Calculated properties

[WC] Ti3MoW2Ge2Si [Amm2]: electronic density of states near the Fermi level (within about 0.4 eV) = 0.762 states/eV per atom
[rev-vdW-DF2] B2 RuZr: electronic density of states near the Fermi level (within about 0.4 eV) = 0.395 states/eV per atom